Calculated properties

| Crystal | Space group | Case | Method | Remark | Result |
|---|---|---|---|---|---|
| Ca2TiSnSi2O10 | P-1 | self-trapped hole | r2SCAN | - | polaron stabilization energy 1.06 eV; E$_t$ − E$_v$ 2.51 eV; energy cost of the lattice distortion 1.45 eV; hopping activation energy E$_a$ 0.50 eV |
| diamond cubic Si | Fd-3m | Bi on Si's site next to S on Si's site | HSE06 | - | ε(0/+) − E$_v$ 1.04 eV; E$_c$ − ε(0/+) 0.10 eV |
| Sr$_2$V$_{0.625}$Ti$_{0.375}$O$_4$ | I4/mmm | randomly mixed alloy | r2SCAN+U | - | average magnitude of the local V spin moment (atomic spheres) 0.77 μB |
| inverse spinel zinc orthostannate | Imma | hydrogen in an interstitial position (H$_\text{i}$) | DD-RSH-CAM | - | ε(0/+) − E$_v$ 4.28 eV; E$_c$ − ε(0/+) 0.03 eV |
| strontium gallium tantalate (Sr$_2$GaTaO$_6$) | I4/m | tantalum-on-gallium antisite (TaGa), at the allowed chemical potentials that minimize its formation energy | r2SCAN with HSE06 band edges | further charges may be stable | defect formation energy with E$_F$ halfway between the VBM and CBM -1.13 eV |
| silver tetraiodomercurate (Ag$_2$HgI$_4$) | P$\bar{4}$2m | sodium at the mercury position (NaHg) | r2SCAN+rVV10 with HSE06 band edges | further charges may be stable | number of unpaired electrons in the 0 charge state 1; number of unpaired electrons in the -1 charge state 0.00 |
| Cs$_2$GaH$_3$P$_4$O$_{14}$ | P2$_1$/c | (001)-oriented surface, O-terminated, with H beneath, from the bulk band edges | HSE06 | - | valence band maximum below the vacuum level 6.93 eV |
| Pt$_2$Al | Pnma | neutral platinum vacancy (VPt), 4c site (0.05, 0.25, 0.21), under Pt-rich conditions | r2SCAN | - | energy of formation with atoms fixed at their unrelaxed positions 1.48 eV; change in total magnetic moment 0.0 μB |
| Sc$_2$MoO$_6$ | P4$_2$/mnm | (100)-oriented surface, O-terminated, with 2 O beneath, from the bulk band edges | HSE06 | - | CBM depth below vacuum 5.41 eV |
| magnesium oxide (MgO) | - | aluminum in an interstitial position (Al$_\text{i}$), at the allowed chemical potentials that minimize its formation energy | r2SCAN with HSE06 band edges | further charges may be stable | ΔE$_f$(q = +3) with the Fermi energy at the VBM -3.91 eV; ΔE$_f$(q = +2) with the Fermi energy at the VBM 0.53 eV; ΔE$_f$(q = +1) with the Fermi energy at the VBM 5.35 eV; ΔE$_f$(q = 0) with the Fermi energy at the VBM 11.84 eV |
| tin(II) iodide (SnI$_2$) | C2/m | (001)-oriented surface, I-terminated, with Sn beneath | r2SCAN+rVV10 | - | γ$_{avg}$ 0.21 J/m2; isotropic part of the mean tensile surface stress -0.1 N/m |
| CrWF6 | R-3 | (01-12) surface, ending in F over 2 F, from the bulk band edges | HSE06 | - | CBM depth below vacuum 3.59 eV |
| Sr$_2$Hf$_3$O$_8$ | C2/m | (31$\bar{1}$)-oriented surface, terminated by 2 O, with Hf beneath, from the bulk band edges | HSE06 | - | valence band maximum below the vacuum level 7.30 eV |
| Mg$_2$NiTa$_2$O$_8$ | C2/c | (001)-oriented surface, terminated by a half layer of O, with O, a half layer of O and O beneath | r2SCAN+U | - | lowest empty surface level below the bottom of the conduction band 0.60 eV; tensile surface stress τ averaged over in-plane directions 2.5 N/m |
| SrFe$_2$OS$_2$ | Pmmn | (011)-oriented surface, FeS$_2$-terminated, with Sr beneath | r2SCAN | - | theoretical surface bandgap E$_g$ 0.33 eV |
| zinc sulfate (ZnSO$_4$) | Pnma | (110)-oriented surface, O-terminated, with O beneath, from the bulk band edges | HSE06 | - | valence band maximum below the vacuum level 9.38 eV |
| SrRuO3 | Cm | (110) surface, ending in Sr over O and Sr, from the bulk band edges | HSE06 | - | CBM depth below vacuum 2.15 eV |
| Ba$_2$FeO$_3$F | P4/nmm | (100)-oriented surface, Ba$_2$FeO$_3$F-terminated, with Ba$_2$FeO$_3$F beneath, from the bulk band edges | r2SCAN+U | - | valence band maximum below the vacuum level 3.92 eV |
| MgHg$_3$S$_4$ | P$\bar{4}$3m | sulfur-on-mercury antisite (SHg) | HSE06 | - | ε(0/+) − E$_v$ 0.76 eV; E$_c$ − ε(0/+) 0.61 eV |
| anti-CdCl2-type cesium oxide | - | native oxygen interstitial (O$_\text{i}$), at the allowed chemical potentials that minimize its formation energy | r2SCAN+rVV10 with HSE06 band edges | further charges may be stable | defect formation energy with E$_F$ halfway between the VBM and CBM 0.29 eV |
| Ni$_2$FePdO$_6$ | R3 | (10$\bar{1}$1)-oriented surface, Ni-terminated, with O beneath and, on the other side, O-terminated, with Fe, O and O beneath | r2SCAN | - | γ$_{avg}$ 1.42 J/m2; isotropic part of the mean tensile surface stress -0.5 N/m |
| tetragonal antiperovskite Cr$_3$AsN | - | - | r2SCAN | - | formation energy from the elements -0.37 eV per atom |
| barium zinc niobate (Ba$_3$ZnNb$_2$O$_9$) | P$\bar{3}$m1 | small hole polaron | r2SCAN | - | polaron stabilization energy 0.48 eV; E$_t$ − E$_v$ 1.72 eV; energy cost of the lattice distortion 1.24 eV; hopping activation energy E$_a$ 0.18 eV |
| Fe(SeO$_3$)F | P2$_1$/c | (001)-oriented surface, O-terminated, with Se beneath, from the bulk band edges | HSE06 | - | valence band maximum below the vacuum level 7.54 eV |
| CaTiF$_5$ | C2/c | (110)-oriented surface, F-terminated, with F and F beneath and, on the other side, F-terminated, with F and Ca beneath | r2SCAN+U | - | γ$_{avg}$ 0.74 J/m2; E − E$_{VBM}$ of occupied surface states 0.61 eV; isotropic part of the mean tensile surface stress 0.2 N/m |
| germanium (Ge) | - | defect pair of gallium on a lattice site and antimony on a lattice site (GaGe–SbGe) | HSE06 | - | association energy (Fermi energy at the valence band edge, > 0 is attractive) 0.43 eV; association energy (Fermi energy at mid-gap, > 0 is attractive) 0.43 eV; association energy (Fermi energy at the conduction band edge, > 0 is attractive) 0.43 eV; association energy (neutral pair from neutral constituents, > 0 is attractive) 1.18 eV |
| α-tin monoxide | - | defect pair of gallium at the tin position and yttrium at the tin position (GaSn–YSn) | r2SCAN | - | association energy ((Ga$_\text{Sn}$–Y$_\text{Sn}$) (q = 0) formed from Ga$_\text{Sn}$ (q = -1) + Y$_\text{Sn}$ (q = +1), > 0 is attractive) 0.40 eV |
| gallium arsenide (GaAs) | - | interstitial platinum (Pt$_\text{i}$) diffusion, net charge 0 | HSE06 | - | migration energy (E$_m$) for three-dimensional transport 0.53 eV |
| Sr$_2$Ca(BO$_3$)$_2$ | C2/m | (20$\bar{1}$)-oriented surface, O-terminated, with B beneath, from the bulk band edges | HSE06 | - | CBM depth below vacuum 0.56 eV |
| Cd$_2$GeSiAs$_4$ | I$\bar{4}$ | cadmium vacancy (VCd), Wyckoff site 2c, atomic coordinates 0, 0.5, 0.25 | r2SCAN+rVV10 with HSE06 band edges | - | ε(-/0) − E$_v$ 0.02 eV; E$_c$ − ε(-/0) 0.99 eV; ε(2-/-) − E$_v$ 0.07 eV; E$_c$ − ε(2-/-) 0.94 eV |
| Rb$_2$Gd$_4$Cu$_4$S$_9$ | C2/m | (001)-oriented surface, Cu-terminated, with S beneath | r2SCAN | - | outward displacement of the outermost Cu atoms relative to the slab centre -0.60 Å |
| β-Ga2O3 | C2/m | C on O's site next to Hf on Ga's site | PBE0 | - | ε(-/+) − E$_v$ 3.61 eV |